Simulation summary

1. BaCaBiH in P-6m2: RPA@r2SCAN ΔHf -0.87 eV per atom
2. ZnPb3STe3 in Amm2: HSE06 ΔHf -0.46 eV per atom
3. Mg4Sc4ZnCu in Cmmm: PET-MAD-S 1.6 (machine-learned potential) ΔHf -0.17 eV per atom
4. HfTiSe2Te2 in P-3m1: r2SCAN-L (remark: doubtful: it includes the strain energy of another functional's geometry) ΔHf -1.04 eV per atom
5. TiZrNSe in R3m: PBEsol ΔHf -1.54 eV per atom
6. Mo3C2P in R32: LDA ΔHf -0.21 eV per atom
7. SnCuAgTi in F-43m: PBEsol ΔHf 0.01 eV per atom
8. Zn4Cd2S3Se3 in P3m1: LDA ΔHf -0.67 eV per atom
9. HfPtCuIn in F-43m: mBEEF ΔHf -0.66 eV per atom
10. BaNb2O6 in Pbam: N12 ΔHf -2.85 eV per atom
11. Cu2Si in P-62m: r²SCAN ΔHf 0.03 eV per atom
12. Co4RhTi in F-43m: rev-vdW-DF2 (remark: doubtful: it includes the strain energy of another functional's geometry) ΔHf -0.21 eV per atom
13. MoTiSi2 in Immm: PBEsol ΔHf -0.43 eV per atom
14. chalcopyrite GaAgTe2: MS-PBEl (remark: doubtful: it includes the strain energy of another functional's geometry) ΔHf -0.28 eV per atom; vs measured: formation enthalpy -140.2 kJ/mol
15. Hg4SeS3 in Amm2: r²SCAN ΔHf -0.20 eV per atom
16. NbHf3CN3 in P4/mmm: HSE06 ΔHf -1.50 eV per atom
17. CoHf2 in I4/mcm: PBEsol ΔHf -0.31 eV per atom
18. InBPAs in Pmm2: HSE06 (remark: doubtful: it includes the strain energy of another functional's geometry) ΔHf 0.07 eV per atom
19. SrSb2SnO6 in R3: LDA (remark: doubtful: it includes the strain energy of another functional's geometry) ΔHf -2.01 eV per atom
20. InNb2Hf2 in I4/mmm: PET-OMat-S (machine-learned potential) ΔHf -0.12 eV per atom
21. AgLaSi in I4_1md: PET-OMAD-S (machine-learned potential) ΔHf -0.56 eV per atom
22. Al2Hg2ScBa in P-3m1: SCAN ΔHf -0.60 eV per atom
23. Sn3Rh3Zr3Li2Na in Imm2: LAK (remark: doubtful: it includes the strain energy of another functional's geometry) ΔHf -0.66 eV per atom
24. CuAu-ordered Ga2AsSb in P-4m2: PET-OMAD-S (machine-learned potential) ΔHf -0.20 eV per atom